Computed values

| Crystal | Symmetry | Method | Result | measured |
|---|---|---|---|---|
| zinc(II) oxide | No. 157 | HSE06 | density ρ 5.33 g/cm³; formation energy ΔEcp relative to the most competing phases 71 meV/atom | ZnO (zincite, P63mc): density = 5.6 g/cm³ (synthetic) |
| ZrNi4Cd | No. 216 | r2SCAN | density ρ 9.13 g/cm³; formation energy ΔEcp relative to the most competing phases -36 meV/atom; cohesion energy 4.57 eV atom⁻¹; DOS at the Fermi level 0.59 per eV per atom | - |
| Rb4Sr4BiV3O16 | P-1 | r2SCAN | density ρ 4.66 g/cm³; formation energy ΔEcp relative to the most competing phases 38 meV/atom; cohesion energy 5.13 eV atom⁻¹ | - |
| Sc16Al5N12 | No. 51 | r2SCAN | density ρ 3.81 g/cm³; formation energy ΔEcp relative to the most competing phases 43 meV/atom; cohesion energy 5.93 eV atom⁻¹; DOS at the Fermi level 0.28 per eV per atom | - |
| LiLa7Ta7IO32 | No. 1 | r2SCANh | density ρ 7.38 g/cm³; formation energy ΔEcp relative to the most competing phases 15 meV/atom | - |
| ZnAl2Te4 | I-42m | r2SCAN | density ρ 4.83 g/cm³; formation energy ΔEcp relative to the most competing phases 6 meV/atom; cohesion energy 3.10 eV atom⁻¹ | ZnAl2Te4 (phase not stated): density = 4.95 g/cm³ |
| Mg8NiRh12CuAs12 | No. 221 | r2SCAN | density ρ 7.64 g/cm³; formation energy ΔEcp relative to the most competing phases 37 meV/atom; cohesion energy 4.21 eV atom⁻¹; DOS at the Fermi level 0.29 per eV per atom | - |
| delafossite-type copper tantalum nitride | - | r2SCAN | density ρ 9.14 g/cm³; formation energy ΔEcp relative to the most competing phases 147 meV/atom; cohesion energy 6.04 eV atom⁻¹ | - |
| K4Hg2PoSe | I41/amd | r2SCAN+rVV10 | density ρ 5.34 g/cm³; formation energy ΔEcp relative to the most competing phases 15 meV/atom; cohesion energy 2.17 eV atom⁻¹ | - |
| TlGa26As27 | No. 216 | r2SCANh | density ρ 5.44 g/cm³; formation energy ΔEcp relative to the most competing phases 8 meV/atom | - |
| Na2Ba3Bi2Zn2Zr2O7 | No. 139 | r2SCAN | density ρ 6.33 g/cm³; formation energy ΔEcp relative to the most competing phases 36 meV/atom; cohesion energy 4.99 eV atom⁻¹ | - |
| Mo7CuCd2 | No. 12 | r2SCAN | density ρ 9.71 g/cm³; formation energy ΔEcp relative to the most competing phases 81 meV/atom; cohesion energy 4.47 eV atom⁻¹; DOS at the Fermi level 0.49 per eV per atom | - |
| Dy3Ni6Al2 | No. 229 | r2SCAN | density ρ 8.57 g/cm³; formation energy ΔEcp relative to the most competing phases -20 meV/atom; DOS at the Fermi level 0.56 per eV per atom | - |
| BaCa2NTe | No. 123 | PBEsol | density ρ 4.56 g/cm³; formation energy ΔEcp relative to the most competing phases 192 meV/atom; DOS at the Fermi level 0.35 per eV per atom | - |
| Sc2HfC2Br | No. 194 | r2SCAN | density ρ 6.73 g/cm³; formation energy ΔEcp relative to the most competing phases -15 meV/atom; cohesion energy 6.34 eV atom⁻¹; DOS at the Fermi level 0.22 per eV per atom | - |
| Zr3O | No. 74 | r2SCAN | density ρ 6.68 g/cm³; formation energy ΔEcp relative to the most competing phases 6 meV/atom; cohesion energy 6.49 eV atom⁻¹; DOS at the Fermi level 0.31 per eV per atom | - |